Calculations on a neutral missing Al atom (next to 8 Al, 2 Nb and 2 Ta) in ordered Ta0.5Nb0.5Al3 [No. 12] (24-atom supercell, referenced to the pure elements) with PBEsol yield a formation energy of 2.37 eV.
With revPBE, we obtain for KNaTaNbO6 [Pmmm] a calculated band gap of 1.71 eV.
With r2SCAN, we obtain for TiTa2N3 (001) [No. 139] (19.5 Å thick layer) a density of states within about 0.2 eV of the Fermi level of 0.416 states/eV per atom.
Calculations on Ga at the In position (7-fold site) in Pt3In7 [No. 229] (dopant: Ga, 7.14%) with LDA+SOC (remark: doubtful) yield a density of states within about 0.4 eV of the Fermi level of 0.306 states/eV per atom.
With rev-vdW-DF2, we obtain for a neutral missing S atom (site 2 of 7) in ordered W0.5Mo0.5S1.75Se0.25 [No. 156] (periodic cell with 36 atoms) a calculated widest gap near the Fermi level of 0.362 eV and a calculated gap between filled and empty levels of 0.075 eV.
Calculations on Co2Cu3 (001) [No. 71] (18.9 Å thick layer) with PBEsol yield a calculated band gap of 0.00 eV.
Calculations on a neutral missing Cs atom (site 2 of 2) in ordered CsMgBr1.5I1.5 [No. 187] (30-atom supercell, referenced to the pure elements) with PW91 (remark: doubtful: it includes the strain energy of another functional's geometry) yield a formation energy of 4.08 eV.
With PBE, we obtain for a neutral missing Cs atom in cesium oxide [No. 166] (periodic cell with 36 atoms) a net spin moment of the cell of 1 μB and a largest spin moment on one atom of 0.150 μB.